DFT results

Compound & Symmetry & Case & Theory & Remark & Result & measured \\
\hline
paramontroseite vanadium dioxide(100) surface & Pnma & 9.3 Å film & WC & - & work function 5.58 eV & VO2 (P21/c): work function 4.81 eV \\
Ta5W(101) surface & P4/mmm & 12.4 Å film & WC & - & work function 3.34 eV & - \\
lutetium orthovanadate & C2/c & substitutional Re on the Lu site (Re_Lu), 1 in 4 & DSH & - & calculated largest spacing between adjacent energy levels near the Fermi level 3.217 eV; calculated E_gap (HOMO-LUMO) 3.217 eV; total spin magnetic moment of the cell 4 Bohr magnetons; largest atomic spin magnetic moment 1.815 Bohr magnetons & undoped LuVO4 (I41/amd): band gap 3.8 eV (single crystal) \\
chalcopyrite magnesium silicon phosphide & - & substitutional Zr on the Mg site (Zr_Mg), 1 in 10 & r2SCAN & - & total spin magnetic moment of the cell 1.998 Bohr magnetons; largest atomic spin magnetic moment 0.886 Bohr magnetons & - \\
TiTaMo2 & P4/mmm & V substituting for Ta, 1 in 8 & MS-PBEl & - & density of states within about 0.4 eV of the Fermi energy 1.185 states/eV per atom & - \\
AcCd2BiO6 & R3 & substitutional Ga on the Cd site (Ga_Cd) (site 2 of 2), 1 in 6 & r2SCAN+D3(BJ) & doubtful: the moment doesn't fit the electron count, so bands are partly filled on this k-mesh & total spin magnetic moment of the cell 0.875 Bohr magnetons; largest atomic spin magnetic moment 0.180 Bohr magnetons & - \\
In3Se4 & Fd-3m & - & PET-MAD-S 1.6 (machine-learned potential) & - & enthalpy of formation -0.63 eV atom⁻¹ & - \\
Ag2HgGeSeTe3(010) surface & Cm & 13.3 Å film & HSE06 & - & IP 5.86 eV & - \\
PtNiAl3 & P3m1 & Ir substituting for Pt, 1 in 6 & optB88-vdW & - & density of states within about 0.4 eV of the Fermi energy 0.247 states/eV per atom & - \\
Hf3SnS8 & P2/m & atomically thin sheet, 2 layers & LDA & - & IP 6.76 eV & - \\
chalcopyrite copper aluminum ditelluride & - & substitutional Ti on the Cu site (Ti_Cu), 1 in 8 & LDA & - & total spin magnetic moment of the cell 2.926 Bohr magnetons; largest atomic spin magnetic moment 2.099 Bohr magnetons & - \\
HfCrS2Te2 & P2/m & sheet, 2 layers & r2SCAN+rVV10 & - & magnetization M 0.43 Bohr magnetons per atom & - \\